Simulation summary

| Crystal | Functional | SO2 binding energy [kJ mol⁻¹] | N2O binding energy [kJ mol⁻¹] | Mass per unit volume [g/cm³] | PLD [Å] |
|---|---|---|---|---|---|
| Hofmann-type MOF Ca(aminopyrazine)[Pt(CN)4] | r2SCAN-D4 | 66.4 | 34.9 | 1.52 | 4.1 |